Computed values

shorted metal-ferroelectric-metal structure of Pca2_1 Hf0.5Zr0.5O2(001) with Mo(110) as top and bottom electrodes, thickness 8 cation planes, ordered alloy, bcc Mo electrodes strained onto the film, abrupt single-domain, P with respect to cubic fluorite, polarized bottom→top, an extra O atom sitting between cation planes 7 and 8 counted from the bottom, one per 79 Å², no net cell charge, planes counted from the interface the polarization points away from
functional: r2SCAN+rVV10
remark: not checked against measurements; the defect may be spread over several sites
mean cation Bader charge in cation plane 7: 2.65 e
mean cation Bader charge in cation plane 8: 2.35 e

wurtzite Ga0.67Sc0.33N(0001) thin film sandwiched between CoAl(110) electrodes under short-circuit conditions, 8 cation planes thick, ordered alloy with zigzag chains of the rarer cation, CsCl-type CoAl strained to fit the film, abrupt single-domain model, planes numbered from the interface P points away from
functional: r2SCAN+rVV10
remark: not checked against measurements; the electrode is strained by up to 6.6%
mean cation Bader charge in cation plane 7: 1.69 e
mean cation Bader charge in cation plane 8: 1.41 e

wurtzite Al0.67Sc0.33N(0001) film sandwiched between Ti-terminated TiN(111) electrodes under short-circuit conditions, 8 cation planes thick, ordered alloy with zigzag chains of the rarer cation, rock-salt TiN strained to fit the film, abrupt single-domain model, with 1 N removed and 1 O added for each outermost cation at its top interface, polarized away from the top interface, planes counted from the interface that the polarization points away from
functional: r2SCAN+rVV10
remark: not checked against measurements; the electrode is strained by up to 5.6%
mean cation Bader charge in cation plane 7: 2.22 e
mean cation Bader charge in cation plane 8: 1.75 e

MFM capacitor of tetragonal (P4mm) PbZr0.5Ti0.5O3 (001) with its Ni-terminated NiAl(001) top and bottom electrodes shorted, 16 cation planes thick, ending in (Zr,Ti)O2 below and PbO above, ordered alloy, CsCl-type NiAl strained to fit the film, abrupt single-domain model, polarized away from the top interface, planes counted from the interface that the polarization points away from
functional: r2SCAN+rVV10
remark: not checked against measurements
mean cation Bader charge in cation plane 7: 1.41 e
mean cation Bader charge in cation plane 8: 2.47 e
mean cation Bader charge in cation plane 9: 1.40 e
mean cation Bader charge in cation plane 10: 2.47 e
mean cation Bader charge in cation plane 11: 1.40 e
mean cation Bader charge in cation plane 12: 2.47 e